At the r2SCAN+rVV10 level, NiBrCl2 [No. 2] shows a crystal density of 3.63 g/cm3, a ΔE vs. competing phases of 53 meV per atom and a cohesive energy of the solid of 3.05 eV/atom.
According to r²SCAN, U2Cu3Al [No. 194] has a crystal density of 11.56 g/cm3, a ΔE vs. competing phases of 77 meV per atom, a cohesive energy of the solid of 4.43 eV/atom and a N(E_F) of 0.99 per eV per atom. Measurements on U2Cu3Al (P63/mmc) find a density of 12.19 g/cm³ (MgZn2 type, pycnometry).
At the r2SCAN+rVV10 level, K3P [No. 225] shows a crystal density of 2.05 g/cm3, a ΔE vs. competing phases of 25 meV per atom and a cohesive energy of the solid of 1.91 eV/atom.
At the r2SCAN+rVV10 level, K2PtF4 [No. 123] shows a crystal density of 4.70 g/cm3, a ΔE vs. competing phases of 72 meV per atom and a cohesive energy of the solid of 3.97 eV/atom.